With DFT-HSE06, we obtain for TaNi2 [Fd-3m] an isotropic Poisson ratio (VRH) of 0.368, an isotropic aggregate V_P of 5.054 km/s, a shear sound speed (polycrystalline) of 2.309 km/s and an elastic-constant Debye temperature T_D of 333.0 K.